Calculated properties

| crystal | system | functional | remark | result |
|---|---|---|---|---|
| gaseous SnMe3(dmp) | name: (3-dimethylaminopropyl)trimethyltin | binary-encounter-Bethe (BEB) theory on Hartree-Fock orbitals with an ωB97M-V threshold | this method missed its lab check | peak electron-impact total ionization cross section (TICS) 28.4 Å² |
| gaseous BMe3(OH2) | name: aquatrimethylboron | binary-encounter-Bethe (BEB) theory on Hartree-Fock orbitals with an ωB97M-V threshold | this method missed its lab check | peak electron-impact total ionization cross section (TICS) 13.7 Å² |
| gaseous CH2FO | name: fluoromethoxy radical | binary-encounter-Bethe (BEB) theory on G0W0 levels//ωB97X-D3(BJ) | this method missed its lab check | peak electron-impact total ionization cross section (TICS) 5.14 Å² |
| gaseous Ir(chd) | name: (1,3-cyclohexadiene)iridium | binary-encounter-Bethe (BEB) theory on G0W0 levels//ωB97X-D3(BJ) | not checked against measurements | peak electron-impact total ionization cross section (TICS) 24.5 Å²; electron ionization (EI) cross-section peak energy 68 eV |
| gaseous HfF4(OH2) | name: aquatetrafluorohafnium | binary-encounter-Bethe (BEB) theory on G0W0 levels//ωB97X-D3(BJ) | not checked against measurements | peak electron-impact total ionization cross section (TICS) 10.8 Å²; electron ionization (EI) cross-section peak energy 110 eV |
| gaseous Te(vinyl)Cl | name: chloro(vinyl)tellurium | binary-encounter-Bethe (BEB) theory on G0W0 levels//ωB97X-D3(BJ) | this method missed its lab check | peak electron-impact total ionization cross section (TICS) 14.1 Å² |
| gaseous ZnEtCl | name: chloro(ethyl)zinc | binary-encounter-Bethe (BEB) theory on G0W0 levels//ωB97X-D3(BJ) | this method missed its lab check | peak electron-impact total ionization cross section (TICS) 12.3 Å² |
| gaseous GaCl2(dmae) | name: dichloro(2-dimethylaminoethoxo)gallium | binary-encounter-Bethe (BEB) theory on G0W0 levels//ωB97X-D3(BJ) | this method missed its lab check | peak electron-impact total ionization cross section (TICS) 24.0 Å² |
| gaseous AlBr3(py) | name: tribromo(pyridine)aluminium | binary-encounter-Bethe (BEB) theory on G0W0 levels//ωB97X-D3(BJ) | this method missed its lab check | peak electron-impact total ionization cross section (TICS) 28.5 Å² |
| gaseous AsH2(OMe) | name: methoxyarsine | binary-encounter-Bethe (BEB) theory on G0W0 levels//ωB97X-D3(BJ) | this method missed its lab check | peak electron-impact total ionization cross section (TICS) 9.45 Å² |
| gaseous GeCl3(dmae) | name: trichloro(2-dimethylaminoethoxy)germane | binary-encounter-Bethe (BEB) theory on G0W0 levels//ωB97X-D3(BJ) | this method missed its lab check | peak electron-impact total ionization cross section (TICS) 28.4 Å² |
| gaseous BiF | name: bismuth monofluoride | binary-encounter-Bethe (BEB) theory on G0W0 levels//ωB97X-D3(BJ) | this method missed its lab check | peak electron-impact total ionization cross section (TICS) 5.88 Å² |